Compound	Case	Theory	Remark	Result
bare Mo(110)	reaction [S]* + MoO2Cl2 → Cl* + [S]MoO2Cl* at a full inhibitor layer of hexanethiol (bound by HexSH → C6H13* + S* + ½ H2; 2.6 per nm²), 1.54 nm² cell	rev-vdW-DF2//r2SCAN+rVV10	not checked against measurements	reaction energy (from the separated reactants to the adsorbed products) -1.86 eV; reaction energy (from the separated reactants to the separated products) 3.71 eV
the reaction SiH2Cl2* → SiH2Cl* + Cl* on Si-terminated PtSi(011) (axes b < a < c)	-	RPBE//rev-vdW-DF2	-	energy of the transition state relative to the gas-phase reactant 0.89 eV
free-standing (001) slab of polar orthorhombic (Pca21) Hf<sub>0.5</sub>Zr<sub>0.5</sub>O<sub>2</sub> with 6 cation layers	polar axis c, Hf and Zr in alternate planes, 1×2 cell, with 2 × (OH⁻ added on the positive face and H⁺ added on the negative face), doped with 1 Sr for Hf and 1 O vacancy per 53 Å² cell, dopants in the outermost cation layer at the polarization's positive face	r2SCAN+rVV10	not checked against measurements; includes a lasting rearrangement of the host; sensitive to the arrangement of H; the k-mesh can miss a band edge	ionisation energy (polarization's positive face) 7.06 eV; ionisation energy (polarization's negative face) 5.54 eV; electron affinity (polarization's positive face) 3.21 eV; electron affinity (polarization's negative face) 1.68 eV; theoretical band gap (counting any surface states) 3.85 eV
one additional La atom in an amorphous SiO<sub>2</sub> network carrying one OH group per six Si atoms	mean over the most stable site of each cell	r2SCAN+rVV10 on r2SCAN geometries	not checked against measurements; the glass is a bond-switching model	transition level above valence band (+3/+1) 1.59 eV; transition level above valence band (+1/0) 5.63 eV